{"compound": "Zr2PdCu3In2", "space_group": "P-4m2", "method": "r2SCAN meta-GGA", "⟨V_Bader⟩(Zr) [Å^3]": 14.3, "⟨V_Bader⟩(Pd) [Å^3]": 20.0, "⟨V_Bader⟩(Cu) [Å^3]": 15.9, "⟨V_Bader⟩(In) [Å^3]": 18.7}
{"compound": "Cs3LaDy2Se6", "space_group": "C2/m", "method": "r2SCAN+rVV10", "⟨V_Bader⟩(Cs) [Å^3]": 37.5, "⟨V_Bader⟩(La) [Å^3]": 22.2, "⟨V_Bader⟩(Dy) [Å^3]": 16.9, "⟨V_Bader⟩(Se) [Å^3]": 38.1}
{"compound": "C17H15NO4", "space_group": "P-1", "method": "r2SCAN+rVV10", "⟨V_Bader⟩(C) [Å^3]": 9.4, "⟨V_Bader⟩(H) [Å^3]": 6.3, "⟨V_Bader⟩(O) [Å^3]": 15.2, "⟨V_Bader⟩(N) [Å^3]": 12.9}
{"compound": "Co6GeB2", "space_group": "Immm", "method": "r2SCAN meta-GGA", "⟨V_Bader⟩(Co) [Å^3]": 10.1, "⟨V_Bader⟩(Ge) [Å^3]": 11.9, "⟨V_Bader⟩(B) [Å^3]": 7.1}
{"compound": "VOBr2", "space_group": "Immm", "method": "r2SCAN+U+rVV10", "⟨V_Bader⟩(V) [Å^3]": 8.5, "⟨V_Bader⟩(O) [Å^3]": 13.5, "⟨V_Bader⟩(Br) [Å^3]": 30.7}
{"compound": "Zr2TaC3", "space_group": "I4/mmm", "method": "r2SCAN meta-GGA", "⟨V_Bader⟩(Zr) [Å^3]": 11.1, "⟨V_Bader⟩(Ta) [Å^3]": 11.5, "⟨V_Bader⟩(C) [Å^3]": 13.4}
{"compound": "In2VF6", "space_group": "P21/c", "method": "r2SCAN+U", "⟨V_Bader⟩(In) [Å^3]": 23.9, "⟨V_Bader⟩(V) [Å^3]": 7.8, "⟨V_Bader⟩(F) [Å^3]": 15.1}
{"compound": "Rb2MgPd2O6", "space_group": "C2/m", "method": "r2SCAN meta-GGA", "⟨V_Bader⟩(Rb) [Å^3]": 22.4, "⟨V_Bader⟩(Mg) [Å^3]": 4.7, "⟨V_Bader⟩(Pd) [Å^3]": 11.5, "⟨V_Bader⟩(O) [Å^3]": 13.7}
{"compound": "CsTlCaCl6", "space_group": "P312", "method": "r2SCAN+rVV10", "⟨V_Bader⟩(Cs) [Å^3]": 39.4, "⟨V_Bader⟩(Tl) [Å^3]": 17.7, "⟨V_Bader⟩(Ca) [Å^3]": 13.1, "⟨V_Bader⟩(Cl) [Å^3]": 34.9}
{"compound": "NdMg2", "space_group": "Fd-3m", "method": "r2SCAN meta-GGA", "⟨V_Bader⟩(Nd) [Å^3]": 29.9, "⟨V_Bader⟩(Mg) [Å^3]": 25.9}
{"compound": "Hf2ZrNi2Rh2As4", "space_group": "Pm", "method": "r2SCAN meta-GGA", "⟨V_Bader⟩(Hf) [Å^3]": 13.6, "⟨V_Bader⟩(Zr) [Å^3]": 13.3, "⟨V_Bader⟩(Ni) [Å^3]": 12.9, "⟨V_Bader⟩(Rh) [Å^3]": 18.3, "⟨V_Bader⟩(As) [Å^3]": 20.0}
{"compound": "Ba4P2Se", "space_group": "I41/amd", "method": "r2SCAN+rVV10", "⟨V_Bader⟩(Ba) [Å^3]": 33.0, "⟨V_Bader⟩(P) [Å^3]": 44.2, "⟨V_Bader⟩(Se) [Å^3]": 49.9}
{"compound": "K3YTe2O9", "space_group": "P63/mmc", "method": "r2SCAN meta-GGA", "⟨V_Bader⟩(K) [Å^3]": 18.4, "⟨V_Bader⟩(Y) [Å^3]": 12.3, "⟨V_Bader⟩(Te) [Å^3]": 8.7, "⟨V_Bader⟩(O) [Å^3]": 15.4}
{"compound": "Sc4As3Te", "space_group": "Cmmm", "method": "r2SCAN meta-GGA", "⟨V_Bader⟩(Sc) [Å^3]": 11.4, "⟨V_Bader⟩(As) [Å^3]": 31.0, "⟨V_Bader⟩(Te) [Å^3]": 34.9}
{"compound": "C12H18Cl2N2O2", "space_group": "P-1", "method": "r2SCAN+rVV10", "⟨V_Bader⟩(C) [Å^3]": 10.2, "⟨V_Bader⟩(H) [Å^3]": 4.8, "⟨V_Bader⟩(O) [Å^3]": 20.0, "⟨V_Bader⟩(N) [Å^3]": 10.3, "⟨V_Bader⟩(Cl) [Å^3]": 32.8}
{"compound": "SmCuSn", "space_group": "P63mc", "method": "r2SCAN meta-GGA", "⟨V_Bader⟩(Sm) [Å^3]": 19.5, "⟨V_Bader⟩(Cu) [Å^3]": 18.6, "⟨V_Bader⟩(Sn) [Å^3]": 29.1}
{"compound": "La5ON4", "space_group": "Immm", "method": "r2SCAN meta-GGA", "⟨V_Bader⟩(La) [Å^3]": 20.2, "⟨V_Bader⟩(O) [Å^3]": 14.9, "⟨V_Bader⟩(N) [Å^3]": 16.8}
{"compound": "Zr6PtZn5", "space_group": "Immm", "method": "r2SCAN meta-GGA", "⟨V_Bader⟩(Zr) [Å^3]": 16.2, "⟨V_Bader⟩(Pt) [Å^3]": 26.7, "⟨V_Bader⟩(Zn) [Å^3]": 19.5}
{"compound": "Na2CeTiS4", "space_group": "P2/m", "method": "r2SCAN meta-GGA", "⟨V_Bader⟩(Na) [Å^3]": 9.3, "⟨V_Bader⟩(Ce) [Å^3]": 19.3, "⟨V_Bader⟩(Ti) [Å^3]": 10.8, "⟨V_Bader⟩(S) [Å^3]": 31.4}
{"compound": "La3Au7Ge4", "space_group": "C2/m", "method": "r2SCAN meta-GGA", "⟨V_Bader⟩(La) [Å^3]": 21.1, "⟨V_Bader⟩(Au) [Å^3]": 22.5, "⟨V_Bader⟩(Ge) [Å^3]": 18.3}
{"compound": "CH3NH3SnI3", "space_group": "Pm", "method": "r2SCAN+rVV10", "⟨V_Bader⟩(N) [Å^3]": 13.5, "⟨V_Bader⟩(H) [Å^3]": 5.6, "⟨V_Bader⟩(Sn) [Å^3]": 24.4, "⟨V_Bader⟩(C) [Å^3]": 10.8, "⟨V_Bader⟩(I) [Å^3]": 52.0}
{"compound": "Cm2PoO2", "space_group": "I4/mmm", "method": "r2SCAN meta-GGA", "mean Bader volume per curium atom [Å^3]": 19.1, "⟨V_Bader⟩(Po) [Å^3]": 42.0, "⟨V_Bader⟩(O) [Å^3]": 12.8}
{"compound": "Ca2MnSe3", "space_group": "Pnma", "method": "r2SCAN meta-GGA", "⟨V_Bader⟩(Ca) [Å^3]": 14.5, "⟨V_Bader⟩(Mn) [Å^3]": 13.8, "⟨V_Bader⟩(Se) [Å^3]": 35.2}
{"compound": "Sc3Mg2In3", "space_group": "Immm", "method": "r2SCAN meta-GGA", "⟨V_Bader⟩(Sc) [Å^3]": 14.9, "⟨V_Bader⟩(Mg) [Å^3]": 9.7, "⟨V_Bader⟩(In) [Å^3]": 38.5}